Calculated properties

Within r2SCAN on r2SCAN+rVV10 geometries, a C atom (in C9H17HfN2; bonded to H, 2 C and Hf; one of 5 alike) of the adsorbed product of the step HfCp(NMe2)3 → Hf(C5H5)(NMe2)2* + NMe2* on clean monoclinic HfO2(-111) surface (coverage 0.76 per nm²) (remark: the product may have lower forms) is found to have an initial-state Bader charge of C (no core hole) of -0.22 e, a QTAIM charge of C in the presence of the core hole, including the hole's charge of -1.29 e, a Bader electrons gained by the adsorbate upon core-hole creation (overestimates the charge transfer) of 0.20 and a spread of initial-state C 1s binding-energy shifts over like sites (maximum minus minimum) of 0.30 eV.
A C atom (in C4H10AlO; bonded to 3 H and C; one of 2 alike) of the adsorbed product of the step O-H* + AlMe2(OiPr) → O-AlMe(OiPr)* + CH4 on α-cristobalite SiO2(101) with 4.9 single silanols per nm² (coverage 0.61 per nm²) was studied in r2SCAN on r2SCAN+rVV10 geometries (remark: the product may have lower forms), where its initial-state Bader charge of C (no core hole) equals 0.04 e, its QTAIM charge of C in the presence of the core hole, including the hole's charge equals -1.11 e and its Bader electrons gained by the adsorbate upon core-hole creation (overestimates the charge transfer) equals 0.06.
Within r2SCAN on r2SCAN+rVV10 geometries, a C atom (in C2H5Zn; bonded to 2 H, C and Zn) of the adsorbed product of the step ZnEt2 → ZnEt* + Et* on adsorbate-free Mo(110) (coverage 0.89 per nm²) (remark: the product may have lower forms; a charge-transfer final state, so the main line may lie higher) is found to have a QTAIM charge of C in the presence of the core hole, including the hole's charge of -1.13 e and a Bader electrons gained by the adsorbate upon core-hole creation (overestimates the charge transfer) of 0.70.
A C atom (bonded to 3 H and Al) of intact adsorbed AlMe3 on bare RuAl(110) (coverage 1.00 per nm²) was studied in r2SCAN on r2SCAN+rVV10 geometries, where its initial-state Bader charge of C (no core hole) equals -0.72 e, its QTAIM charge of C in the presence of the core hole, including the hole's charge equals -1.37 e and its Bader electrons gained by the adsorbate upon core-hole creation (overestimates the charge transfer) equals 0.56.
A C atom (in C5H4N; bonded to N and C, and to O of the surface) of reacted pyridine (split into C5H4N (on Ir and O) and H (on Ir)) on p(2×2)-O/Ir(111) (0.25 ML, fcc hollow) (coverage 0.98 per nm²) was studied in r2SCAN on r2SCAN+rVV10 geometries (remark: other products may be lower), where its initial-state Bader charge of C (no core hole) equals 1.20 e, its QTAIM charge of C in the presence of the core hole, including the hole's charge equals -0.05 e and its Bader electrons gained by the adsorbate upon core-hole creation (overestimates the charge transfer) equals 1.17.
A C atom (bonded to 2 H, C and In; one of 3 alike) of intact adsorbed InEt3 on hydroxylated α-Al2O3(0001) (15.3 bridging OH/nm²) (coverage 0.73 per nm²) was studied in r2SCAN on r2SCAN+rVV10 geometries, where its initial-state Bader charge of C (no core hole) equals -0.31 e, its QTAIM charge of C in the presence of the core hole, including the hole's charge equals -1.14 e, its Bader electrons gained by the adsorbate upon core-hole creation (overestimates the charge transfer) equals 0.10 and its spread of initial-state C 1s binding-energy shifts over like sites (maximum minus minimum) equals 0.20 eV.
A C atom (in C4O4W; bonded to O and W; one of 2 alike) of the adsorbed product of the step W(CO)5* → W(CO)4* + CO* (earlier: W(CO)6 dissociates at its bond to CO) on adsorbate-free Ru(0001) (coverage 0.99 per nm²) was studied in r2SCAN on r2SCAN+rVV10 geometries (remark: the product may have lower forms), where its initial-state Bader charge of C (no core hole) equals 0.90 e, its QTAIM charge of C in the presence of the core hole, including the hole's charge equals 0.25 e and its Bader electrons gained by the adsorbate upon core-hole creation (overestimates the charge transfer) equals 0.95.
Within r2SCAN on r2SCAN+rVV10 geometries, a C atom (bonded to H, N and 2 C; one of 2 alike) of gaseous (diisopropylamino)silane (SiH3(NiPr2)) (isolated molecule) is found to have an initial-state Bader charge of C (no core hole) of 0.43 e, a QTAIM charge of C in the presence of the core hole, including the hole's charge of -0.72 e and a spread of initial-state C 1s binding-energy shifts over like sites (maximum minus minimum) of 0.08 eV.